Computed values

Formula	Case	Theory	Remark	Result
adsorbed NH3 on Mo(110) with preadsorbed CO at 12.5 per nm²	in-plane cell area 1.12 nm²	rev-vdW-DF2	this method missed its lab check on clean surfaces	adsorption energy (negative if bound) -1.00 eV; change in adsorption energy from the clean surface (positive if weaker) 0.12 eV
amorphous InGaZnO4 of low density (5.24 g/cm³)	Ga atom (bonded to 3 O and 1 H; to 4 O without the defect; 1.43 Å from the defect) at an O vacancy holding one H (charge -1; as H on metal; the missing O was bonded to 2 Ga and 1 Zn; nearest metals Ga at 1.4 Å, Ga at 1.4 Å, Zn at 1.9 Å, Ga at 3.8 Å and In at 3.8 Å)	HSE06 on r2SCAN geometries	such values missed their lab check; a learned potential made the glass; metals trap two of the electrons, and in HSE06 such forms are almost never as stable as charge +1	quadrupole coupling C_Q of ⁷¹Ga -12.0 MHz
amorphous mixed oxide of indium, gallium and zinc in the atomic proportions 3:1:1	O vacancy (charge +1; the missing O was bonded to 4 In; nearest metals In at 1.9 Å, In at 2.1 Å, In at 2.3 Å, In at 2.8 Å and Zn at 3.8 Å)	LAK on r2SCAN geometries	not checked against measurements; a learned potential made the glass; the structure isn't a minimum in HSE06; this form is never the stable one in HSE06	standard deviation of the whole ESR pattern from In, Ga and H hyperfine splittings 227.9 mT; standard deviation of the whole ESR pattern from In, Ga and H hyperfine splittings (without the nucleus that adds most) 86.6 mT; participation ratio of the spin (as a share of a cell of about 170 atoms) 0.058
gaseous In(tBu)2	name: bis(tert-butyl)indium	ωB97M-V//ωB97X-D3(BJ)	-	In 5p share of the extra electron's orbital in the relaxed anion 41 %; In 5s share of the extra electron's orbital in the relaxed anion 23 %; C 2p share of the extra electron's orbital in the relaxed anion 22 %; H 1s share of the extra electron's orbital in the relaxed anion 6 %; share of the extra electron's orbital in the relaxed anion that lies outside the free atoms' occupied shells 4 %; root-mean-square radius of the extra electron's orbital in the relaxed anion 2.4 Å